Sb$_{3}$Te$_{2}$S$_{2}$ in C2/m, (1 1 0) surface by r2SCAN+rVV10 (remark: perhaps lowered by a distortion) => surface energy γ 0.23 J/m^2
Nb3Mo3Al2 in R32, (02-21) surface by DFT-r2SCAN => surface energy γ 2.64 J/m^2
Ga$_{8}$Ir$_{3}$Tb$_{3}$ in Immm, (0 1 1) surface by DFT-r2SCAN => surface energy γ 1.37 J/m^2
ZrGe$_{2}$ (zirconium digermanide) in Cmcm, (1 3 1) surface by DFT-PBEsol => surface energy γ 1.39 J/m^2
kesterite SnZnCuAgS$_{4}$, (1 1 2) surface by r2SCAN+rVV10 (remark: may be polar) => surface energy γ 0.68 J/m^2
GdBaO$_{3}$ in R$\bar{3}$c, (01$\bar{1}$2) surface by r2SCAN+rVV10 => surface energy γ 0.82 J/m^2
Bi$_{4}$Ba$_{3}$O$_{12}$ in Im$\bar{3}$m, (4 1 1) surface by DFT-r2SCAN => surface energy γ 0.84 J/m^2
W$_{3}$Ti in Immm, (0 0 1) surface by DFT-r2SCAN => surface energy γ 3.18 J/m^2